DFT results

- *CH3CH → *CH2CH + *H over W(110): RPBE//rev-vdW-DF2 ETS − EIS, with the adsorbed reactant as initial state 0.21 eV